At the r2SCAN meta-GGA level, a vacancy on the P site near the interface of HfO$_{2}$ and In-terminated InP (001) (4.9 Å into the InP from interface 2, the lower cation-terminated (001) face of InP against HfO2, at a site bonded to 4 In) (remark: one site in one model; the same calculation in HSE06 missed its lab check) shows an ε(+1/-1) − E$_{VBM}$, InP of 0.58 eV.